{"compound": "hexagonal La2O3", "space_group": "P-3m1", "system": "Hf on La's site next to Zr on La's site, charge +1, spin 1/2, about Cs symmetry, nucleus: La with 7 O at 2.39 to 2.83 Å, 5.09 Å from the atom with the most spin", "method": "PBEsol on HSE06 geometries", "remark": "this charge is never the stable one; the isotropic part lacks core polarization", "A_iso(¹³⁹La) [MHz]": -4.72, "axial component T of the ¹³⁹La A-tensor (A∥ = a_iso + 2T) [MHz]": 2.80}